First-principles data

| compound | case | method | remark | result |
|---|---|---|---|---|
| Si(CH3)2 adsorbed on Ru(0001) | - | rev-vdW-DF2 | this method missed its lab check | formation energy (against CH4(g), SiH4(g) and H2(g)) -1.03 eV |
| H_i near the a-HfO2/a-InGa3Zn2O8 interface | distance to interface 1 = 4.9 Å, in a-InGa3Zn2O8, CN(O) = 1 at q = +1, CN(Ga) = 1 and CN(Zn) = 1 at q = -1, EF - E_VBM(a-InGa3Zn2O8) = 0, μ referenced to H2 molecules | HSE06 hybrid DFT | one site in one model; a charge may be bound only by the small cell; not checked against measurements | formation energy (charge 0) 2.51 eV |